Crystal, Symmetry, Case, Theory, Result
NiAl5(11-20) surface, P-3m1, 5.6-Å-thick slab, DFT-r2SCAN, electronic DOS in a window of about ±0.2 eV centered on the Fermi energy 0.426 states/eV per atom
Rh5Sn(010) surface, Cmmm, 5.8-Å-thick slab, DFT-HSE06, electronic DOS in a window of about ±0.2 eV centered on the Fermi energy 0.983 states/eV per atom
AuSn5P4, I4/mmm, -, r2SCAN+SOC, electronic DOS in a window of about ±0.2 eV centered on the Fermi energy 0.381 states/eV per atom
PoSe3(001) surface, Im-3m, 17.6-Å-thick slab, DFT-PBEsol, electronic DOS in a window of about ±0.2 eV centered on the Fermi energy 0.622 states/eV per atom
Ru4Rh(0001) surface, P-3m1, 21.3-Å-thick slab, DFT-PBEsol, electronic DOS in a window of about ±0.2 eV centered on the Fermi energy 1.082 states/eV per atom
Ta3Nb4Rh(110) surface, P4/mmm, 11.5-Å-thick slab, DFT-HSE06, electronic DOS in a window of about ±0.2 eV centered on the Fermi energy 0.853 states/eV per atom
RhPt2Zn3, P4/mmm, -, DFT (LDA), electronic DOS in a window of about ±0.2 eV centered on the Fermi energy 0.227 states/eV per atom
ScRhCuAl, F-43m, -, DFT-HSE06, electronic DOS in a window of about ±0.2 eV centered on the Fermi energy 0.438 states/eV per atom; mean Fermi velocity ⟨vF⟩ 6.671 10⁵ m/s